The (101) surface plane of Ni8Sb (No. 139) (12.9 Å film) was studied in HSE12s, where its net magnetic moment μ equals 0.8 μ_B/atom.
RbHoS2 (No. 166) was studied in r2SCAN meta-GGA (remark: not the ground state), where its net magnetic moment μ equals 1.0 μ_B/atom.
Within r2SCAN meta-GGA, CrPd2Au (P4/mmm) is found to have a net magnetic moment μ of 0.9 μ_B/atom.
Within DFT (PBEsol), the (110) surface plane of HfTaMn2 (No. 123) (8.7 Å film) is found to have a net magnetic moment μ of 0.5 μ_B/atom.
Within r2SCAN meta-GGA, pyroxene-type iron metagermanate is found to have a net magnetic moment μ of 0.8 μ_B/atom.
Within DFT (PBEsol), the (110) surface plane of PtNi5 (No. 123) (5.5 Å film) is found to have a net magnetic moment μ of 0.6 μ_B/atom.
Within r2SCAN meta-GGA, the (11-20) surface of PdNiF6 (R-3) (7.4 Å film) is found to have a net magnetic moment μ of 0.2 μ_B/atom.
TiZr2Ga2 (No. 127) was studied in HSE06 hybrid DFT, where its net magnetic moment μ equals 0.5 μ_B/atom.